Within DFT (r2SCAN), an O atom (bonded to 1 Ga and 2 Zn; 3.83 Å from the defect) at interstitial H (charge -1; as a hydroxyl; nearest metals Ga at 2.4 Å, Ga at 2.5 Å, Zn at 2.8 Å, Ga at 2.8 Å and Zn at 3.3 Å) in amorphous gallium zinc oxide with an atomic Ga:Zn ratio of 1:2 (remark: such values missed their lab check; a learned potential made the glass; it may ionize in a larger cell; metals trap two of the electrons, and in HSE06 such forms are almost never as stable as charge +1; includes a lasting rearrangement of the glass) is found to have a NQCC C_Q for ¹⁷O of 5.49 MHz and an EFG asymmetry parameter η of 0.11. the gas-phase dissociative ionization e⁻ + CrCp(CO)2(NO) → CrCp(CO)2 + NO⁺ + 2 e⁻ was studied in PBE0-D3(BJ)//ωB97X-D3(BJ) (remark: not checked against measurements; the double hybrid and the other functionals disagree), where its thermochemical reaction threshold ΔE(0 K) equals 12.02 eV. Substitutional Mg on the Si site paired with substitutional Ga on the Si site (Mg$_{\mathrm{Si}}$–Ga$_{\mathrm{Si}}$) in 4H-carborundum (4H polytype, charge 0, Cs symmetry, local vibrational mode: the 2nd highest of 3, mostly of atoms other than the defect's Mg, in a phonon gap) was studied in HSE06 at r2SCAN's lattice (remark: its lab check passed, but had no case like this), where its harmonic vibrational wavenumber equals 649 cm⁻¹. Within transition-state theory on rev-vdW-DF2//r2SCAN+rVV10, the reaction O-H* + O-In(acac)2* → (O)2In(acac)* + Hacac (later ligand exchange; following O-H* + In(acac)3 → O-In(acac)2* + Hacac; the grafted In is bonded to one O and one OH of the surface) on hydroxylated bixbyite In$_2$O$_3$(111) with 3.4×10¹⁴ cm⁻² bridging OH groups (1.78 nm² surface cell) (remark: r2SCAN+rVV10 missed its lab check on barriers; a higher saddle may lie on the way; may be largely strain; the products lie above the transition state) is found to have a base-10 logarithm of the barrier-crossing rate constant in s⁻¹ at 100 °C of -12.6, a base-10 logarithm of the barrier-crossing rate constant in s⁻¹ at 200 °C of -7.2, a base-10 logarithm of the barrier-crossing rate constant in s⁻¹ at 300 °C of -3.7 and a base-10 logarithm of the barrier-crossing rate constant in s⁻¹ at 400 °C of -1.2. wurtzite-type Zn$_{0.67}$Mg$_{0.33}$O with beryllium substituted on 4.17% of the cation sites (fully relaxed, single Zn$_{30}$Mg$_{16}$Be$_2$O$_{48}$ SQS) was studied in DFT (LDA) (remark: not checked against measurements), where its longitudinal acoustic velocity along c (open circuit) equals 7.00 km/s. Within r2SCAN+rVV10, the reaction Ga(C2H5)3(g) + NH2* → NH(Ga(C2H5)2)* + C2H6(g) (exchange with a surface group; the two bonds swap partners) at a surface In atom on H-terminated InN(0001) apart from the reaction site (H on 3 of every 4 surface atoms, including a neighbouring In, 1.30 nm² slab cell) (remark: the surface rearranged as it relaxed) is found to have a Ga–N distance for the bond formed in the reaction, in the product of 1.85 Å. An In atom (bonded to 6 O at 2.15 to 2.30 Å) in amorphous In-Ga-Zn oxide (In:Ga:Zn = 1:2:1) (defect-free, quenched sample 6) was studied in r2SCAN with semicore states (remark: such values missed their lab check, which had only other elements; a learned potential made the glass), where its ¹¹⁵In nuclear quadrupole coupling constant (C_Q) equals 219 MHz. Si on Al's site next to interstitial N in wurtzite AlN (P63mc) (charge -1, spin 1/2, about C1 symmetry, nucleus: N with 3 Al at 1.84 to 1.95 Å and 1 Si at 1.85 Å, 1.85 Å from the atom with the most spin) was studied in r2SCAN on HSE06 geometries (remark: this charge is never the stable one), where its site spin magnetisation (Voronoi-cell integration) equals 0.070 electrons. the second intermediate in the aqueous cleavage of the Si-O bond of SiF3-OGa(OH)2(H2O) (a cluster model of a silicate of Ga) by water (3 further explicit waters, in pure water, associative path; at this point: adduct) was studied in ωB97M-V/SMD//B3LYP-D4, where its Si–O(leaving group) Wiberg bond index equals 0.58, its intrinsic atomic orbital (IAO) charge on the Si center equals 2.02 e and its IAO atomic charge on the departing O atom equals -0.83 e. a near-interfacial H_i defect in the a-Al$_2$O$_3$/single-layer WSe$_2$ heterostructure (site 0.4 Å deep in the WSe$_2$ monolayer from interface 2, bound to 1 O (charge +1) or to 2 Al (charge -1)) was studied in TASK (remark: one site in one model; shallow levels aren't counted; its depth differs with its charge), where its lowest-energy charge state when the Fermi level lies at the monolayer WSe$_2$ valence-band edge equals 1 e and its charge state with the lowest formation energy for E$_F$ at the CBM of ML WSe$_2$ equals -1 e. Within rev-vdW-DF2, TiCp2(NH) adsorbed on N/Ti-terminated TiN(100) is found to have a longest C-C bond length in the adsorbate of 1.47 Å and an internal Ti-N bond length of the adsorbate of 1.84 Å. Within rev-vdW-DF2, the band of the bend of OH bonded to Hf (one mode per cell) at the reacting site after the step O-HfCl(OH)2* + H2O → O-Hf(OH)3* + HCl (earlier: HfCl4 binds at O-H and loses Cl as HCl, then H2O replaces the grafted group's Cl with OH, releasing HCl (twice)) on α-cristobalite SiO$_2$(101) slab bearing 4.9 single silanols (≡Si-OH) per square nanometer of surface (cell area 1.6 nm²) (remark: such values missed their lab check in r2SCAN+rVV10; the product may have lower forms; less sure, as it couples to atoms that were held) is found to have an ω$_{harm}$ of 737 cm⁻¹. Substitutional Y on the Hf site paired with substitutional N on the O site (Y$_{\mathrm{Hf}}$–N$_{\mathrm{O}}$) in monoclinic hafnium(IV) oxide (P2$_1$/c) (charge -1, spin 1/2, on the O site with 4 Hf at a mean 2.20 Å, about C1 symmetry, nucleus: Hf with 6 O at 2.06 to 2.24 Å and 1 N at 2.22 Å, 2.22 Å from the atom with the most spin) was studied in DD-PBE0 on HSE06 geometries (remark: this charge is never the stable one; the isotropic part lacks core polarization), where its A$_{iso}$(¹⁷⁷Hf) equals -18.2 MHz and its dipolar ¹⁷⁷Hf hyperfine coupling constant T (A∥ = a$_{iso}$ + 2T) equals -0.90 MHz. Within LAK + Landauer transport, W solute at the fcc Rh Σ3 (112)[1-10] STGB (on Rh sites, solute coverage 2.83 atoms/nm²) (remark: the same calculation in r2SCAN missed its lab check on pure metals' clean boundaries; the solute hardly binds there; the solute's site lies off the boundary plane; may not be converged) is found to have an excess specific resistance relative to the clean boundary of 0.087 fΩ m², a specific resistance of 0.434 fΩ m², a mean electron reflectance of 50.3 % and a G/A (Landauer) of 1.158 ×10¹⁵ S/m². Within ωB97X-D3(BJ), the formation of IrH$_2$(CH$_2$CHCH$_2$)(CO)$_3$ from Ir(CH$_2$CHCH$_2$)(CO)$_3$ and H$_2$ by gas-phase oxidative addition is found to have a Hirshfeld charge of Ir in the first reactant of 0.07 e, a d(H–H) of the reacting bond in the second reactant of 0.76 Å and a H-H Mayer bond order (reacting bond, second reactant) of 1.00. the SiHCl$_3$* → SiHCl$_2$* + Cl* step on Si-terminated NbSi$_2$(10-12) at a CH$_3$ precoverage of 7.8 nm⁻² (surface cell area 1.53 nm²) was studied in r2SCAN+rVV10//rev-vdW-DF2 (remark: not checked against measurements; the surface itself rearranges; may include a further rebuilding of the surface), where its reaction energy at infinite separation of the adsorbed species equals -0.08 eV. The etch step HF(g) → F (on 1 Zr) + H (on 1 O), with the surface's Zr-F and Zr-F formed, and O-Zr and Zr-F parted (HF splitting its H-F bond, starting over Zr and O) on fluorinated monoclinic ZrO$_2$(-111), with 18.0 F per nm² (1.33 nm² surface cell) was studied in r2SCAN+rVV10 (remark: the surface is metastable, as it has a lower form), where its ΔZPE for reactant adsorption equals 0.08 eV and its ΔE$_{ZPE}$ for forming the product from the separated reactants equals 0.12 eV. Within DFT (r2SCAN), the 13 non-hydroxyl O atoms (those within 4 Å of the defect) at interstitial H (charge +1; as a hydroxyl; nearest metals Ga at 2.3 Å, In at 2.6 Å, In at 2.8 Å, Ga at 3.1 Å and In at 3.2 Å) in non-crystalline In–Ga–Zn oxide with [In]:[Ga]:[Zn] = 2:1:1 (remark: not checked against measurements; a learned potential made the glass; includes a lasting rearrangement of the glass; without the cell's charged background, about 0.2 eV higher per unit of positive charge) is found to have an initial-state contribution to the mean oxygen 1s binding-energy shift from the same atoms in the absence of the defect of 0.04 eV. Within RPBE//r2SCAN+rVV10, the ligand transfer F* + Al(CH3)3 → CH3* + AlF(CH3)2, which hands CH3 to a top Al atom (originally bonded to 2 O and 2 F) on α-Al$_2$O$_3$(0001) slab with a fluorinated surface holding 10.2 F per nm² (1.37 nm² surface cell) (remark: not checked against measurements; the starting site has a lower form) is found to have an energy of the deepest minimum found relative to the separated reactants of -1.42 eV and a ΔE (most strongly bound state found → separated products) of 1.03 eV. Within harmonic transition-state theory on rev-vdW-DF2, the dissociation of adsorbed SiH$_3$CH$_3$ into adsorbed CH$_3$ and SiH$_3$ on Si-terminated Mo$_3$Si(110) with 17.7 preadsorbed F atoms per nm² (surface cell area 1.35 nm²) (remark: this method missed its lab check on clean surfaces' barriers; the surface itself rearranges; the layer rearranges into a higher form than its reference, and a lower one may exist; only an estimate, as no saddle converged) is found to have a log10 k$_{fwd}$ (s⁻¹) at 200 °C of -35.3, a log10 k$_{fwd}$ (s⁻¹) at 300 °C of -27.4, a log10 k$_{fwd}$ (s⁻¹) at 400 °C of -21.8, a log10 k$_b$ (s⁻¹ per site, unit coverages) at 300 °C of 1.9 and a log10 γ (reaction probability per gas-phase collision with the surface, no blocking by the layer, 300 °C) of -40.2. the aqueous cleavage of the Si-O bond of Si(OSi(OH)3)F2-OSi(OH)3 (a cluster model of SiO2) by water (helped by H3PO4) (associative attack at 1 molar etchant, with 3 more water molecules included explicitly) was studied in ωB97M-V/C-PCM//B3LYP-D4 (remark: this method missed its lab check), where its Gibbs free energy of the fourth transition state (Si-O bond cleavage) relative to the separated reactants at 25 °C equals 43.2 kJ mol⁻¹ and its Gibbs free energy change from the separated reactants to the product complex at 25 °C equals 27.2 kJ mol⁻¹. An O atom (neighbours Ga at 1.85 Å (which has 4 O), Ga at 1.90 Å (5 O), In at 2.12 Å (6 O); 3.77 Å from the defect) at an O vacancy (charge +2; the missing O was bonded to 2 Ga and 1 Zn; nearest metals Zn at 2.0 Å, Ga at 2.4 Å, Ga at 3.0 Å, Zn at 3.5 Å and In at 3.6 Å) in non-crystalline In–Ga–Zn oxide with [In]:[Ga]:[Zn] = 1:4:1 was studied in r2SCAN with half a core hole (remark: such values missed their lab check; a learned potential made the glass), where its defect-induced shift of the same atom's O K-edge onset equals -0.67 eV and its centre-of-gravity shift of the O K-edge absorption spectrum with respect to the same atom in the defect-free cell equals 0.93 eV. Within RPBE//rev-vdW-DF2, MoBr$_4$ adsorbed on CH$_3$-precovered Mo(110) with 7.1 CH$_3$ per nm² (surface cell area 1.12 nm²) (remark: the same calculation in rev-vdW-DF2 missed its lab check on clean surfaces; an adsorbed state may be short-lived; it may split as it lands) is found to have a change in adsorption energy relative to the clean surface (positive = weaker binding) of 5.48 eV. Within HSE06 on r2SCAN+rVV10 geometries, polar orthorhombic (Pca21) HfO$_2$ with Ca on 6.25% of the cation sites and Ta on 12.5% of the cation sites (0 GPa, one Hf$_{26}$Ta$_4$Ca$_2$O$_{64}$ quasirandom supercell, spatially uniform +P to −P switching, cross-plane oxygen motion through Pbcm) is found to have a computed E$_g$ (at the transition state) of 4.73 eV. Hf$_{0.5}$Zr$_{0.5}$O$_2$ in the tetragonal P42/nmc structure with Be replacing 3.12% of the cations, charge-balanced by vacancies on 1.56% of the O sites (coherent with the (111) plane of the polar phase at +2% biaxial strain, in its own most stable orientation, one SQS supercell (Zr$_{16}$Hf$_{15}$BeO$_{63}$)) was studied in DFT (r2SCAN) (remark: the same calculation in r2SCAN+rVV10 missed its lab check; the tetragonal cell is distorted, and is tetragonal only on average), where its ΔE vs. polar Pca21 film equals -2.1 meV per formula unit. Within HISS, O replacing N near the interface between an Al$_2$O$_3$ overlayer and GaN(0001) (6.1 Å deep in GaN from interface 2, the N-polar (000-1) face of GaN in contact with Al$_2$O$_3$, 4-fold Ga coordinated) (remark: one site in one model; shallow levels aren't counted) is found to have a q (E$_{VBM}$ ≤ E$_F$ ≤ E$_{CBM}$, GaN) of 1 e. Within HSE06 + one-dimensional multiphonon theory, Ga on a lattice site paired with Al on a lattice site (Ga$_{\mathrm{Si}}$–Al$_{\mathrm{Si}}$) in diamond cubic elemental silicon (Fd-3m) (total spin moment of 0 μB in the 0 charge state and 1 μB in the -1 charge state) (remark: from an extrapolated curve; other routes probably dominate; such values missed their lab check badly, and real capture can be far faster) is found to have a hole-capture cross section of the -1 charge state at 300 K, direct multiphonon process of 6.4e-15 cm², a hole-capture cross section of the -1 charge state at 150 K, direct multiphonon process of 3.6e-15 cm², a hole-capture cross section of the -1 charge state at 450 K, direct multiphonon process of 1.1e-14 cm², a nonradiative hole capture coefficient at 300 K, direct multiphonon emission, for a centre initially in charge state -1 of 1e-07 cm³/s and an activation energy of the hole capture cross section near 300 K for charge state -1 of 0.03 eV. Within LAK, V_O in TiN(001)/m-HfO$_2$(010)/TiN(001) with 7.5 additional O/nm² (4-fold Hf-coordinated site in m-HfO$_2$, 4.5 Å from the electrode's outermost plane at interface 2, 9.4×10¹³ cm⁻²) (remark: one site in one model) is found to have a number of electrons transferred from the defect to the electrode (Bader) of 0.79. An O atom (neighbours Ga at 1.88 Å (which has 4 O), Ga at 1.88 Å (4 O), Ga at 2.05 Å (5 O)) in non-crystalline In–Ga–Zn oxide with [In]:[Ga]:[Zn] = 3:2:1 (defect-free quenched configuration #3, spectral broadening 1 eV, measured ZnO peak used as the energy calibration standard) was studied in r2SCAN with a full core hole (remark: not checked against measurements; a learned potential made the glass), where its X-ray absorption cross-section σ at O K-edge peak 1 of 2 equals 0.93 Mb and its O K-edge XAS peak cross-section (peak 2 of 2) equals 0.98 Mb. Within harmonic transition-state theory on rev-vdW-DF2, the reaction Al(CH3CH(CH2)CH3)3* → Al(CH3CH(CH2)CH3)2* + CH3CH(CH2)CH3* on Al-terminated θ-CuAl2(001) precovered with 1.1 iPr-amd per nm² (1.83 nm² cell, iPr-amd: N,N'-diisopropylacetamidinate) (remark: this method missed its lab check on clean surfaces' barriers; the layer rearranges into a higher form than its reference, and a lower one may exist; the barrier may be far too high, as the top wasn't joined to the reactant; any barrier to entering the layer is left out; no saddle, as the path falls straight to the products; may be too fast, as any rise to the separated fragments isn't counted) is found to have a log10 γ (reaction probability per gas-phase collision with the surface, no blocking by the layer, 300 °C) of -6.5. Within r2SCAN+rVV10 on rescaled rev-vdW-DF2 geometries, outward diffusion of P at the Sc-terminated ScSi(010) surface (axes c < a < b, 1.7 P atoms/nm², from its most stable site 2.15 to 4.3 Å deep to that on the surface) (remark: not checked against measurements; run without spin, though it may be magnetic; the saddle leads to a state with a displaced host atom; not the effective barrier, as the route passes a lower minimum that would trap the atom) is found to have an energy of the saddle point relative to the starting site, without zero-point energy of 0.85 eV. Co substituting for one Ru atom in the first layer of the Ru(10-10) surface was studied in RPBE on rescaled rev-vdW-DF2 geometries (remark: the same calculation in rev-vdW-DF2 missed its lab check on pure metals; its moment differs between functionals, so its structure may too), where its Co-for-Ru replacement energy (reference states: ferromagnetic solid for Co, elemental solid for Ru) equals -0.10 eV.